Calculated properties

(0001) B2 F12 Hg3 surface [R-3] by HSE06, as a correction to r2SCAN+rVV10 (remark: about 2.1 eV less on a face of like energy) -> HSE06 ionisation potential (IP) 11.84 eV, E_vac − E_CBM (HSE06, most stable face) 8.12 eV
(010) Ga1 I3 V1 surface [Cmcm], against: Si by HSE06, as a correction to r2SCAN+rVV10 -> HSE06 ionisation potential (IP) 5.38 eV, E_vac − EC (HSE06) 2.56 eV
TlYS2 [R-3m], (10-14) surface by HSE06, as a correction to r2SCAN+rVV10 -> HSE06 ionisation potential (IP) 4.47 eV, E_vac − EC (HSE06) 2.42 eV
(001) Ag1 Li1 Rb2 S1 Te1 surface [P2/m] by HSE06, as a correction to r2SCAN+rVV10 -> HSE06 ionisation potential (IP) 2.62 eV, E_vac − E_CBM (HSE06, most stable face) 0.11 eV
(001) F14 V3 surface [I4/m] by HSE06, as a correction to r2SCAN+rVV10 (remark: about 0.7 eV less on a face of like energy) -> HSE06 ionisation potential (IP) 10.95 eV, E_vac − E_CBM (HSE06, most stable face) 7.37 eV
(010) Bi2 Ga1 O9 Ti1 V1 surface [Cm] by HSE06, as a correction to r2SCAN+rVV10 -> HSE06 ionisation potential (IP) 10.18 eV, E_vac − E_CBM (HSE06, most stable face) 7.39 eV
(121) Ge1 Li2 S2 Se2 Zn1 surface [C2] by HSE06, as a correction to r2SCAN+rVV10 (remark: from the mean of two faces 0.3 eV apart; a learned potential puts a cut that couldn't be used 0.06 J/m² lower) -> HSE06 ionisation potential (IP) 7.10 eV, E_vac − EC (HSE06) 3.76 eV
(131) As1 Na7 S2 surface [Cmcm] by HSE06, as a correction to r2SCAN+rVV10 -> HSE06 ionisation potential (IP) 2.96 eV, E_vac − E_CBM (HSE06, most stable face) 1.09 eV
(0001) La2 P1 Rb1 S2 surface [P-3m1] by HSE06, as a correction to r2SCAN+rVV10 (remark: about 2.6 eV more on a face of like energy) -> HSE06 ionisation potential (IP) 1.83 eV, E_vac − EC (HSE06) 0.08 eV
K2Ba3Hf2O5ClF5 [P4/nmm], (001) surface by HSE06, as a correction to r2SCAN+rVV10 -> HSE06 ionisation potential (IP) 8.04 eV, E_vac − EC (HSE06) 3.34 eV
(100) F8 Mn1 Ti1 surface [C2/m] by HSE06, as a correction to r2SCAN+rVV10 -> HSE06 ionisation potential (IP) 11.85 eV, E_vac − E_CBM (HSE06, most stable face) 8.19 eV
(001) Al2 Cs1 Sb1 Te2 surface [P-4m2] by HSE06, as a correction to r2SCAN+rVV10 -> HSE06 ionisation potential (IP) 1.84 eV, E_vac − E_CBM (HSE06, most stable face) 0.05 eV